| Formula | Symmetry | System | Functional | Result |
|---|---|---|---|---|
| (20-1)-oriented CeCoAl surface | C2/m | nonmagnetic calculation | r²SCAN | surface energy 1.27 J/m² |
| La2B4O9 | P-1 | - | an optimally tuned hybrid with spin-orbit coupling | calculated band gap 8.12 eV |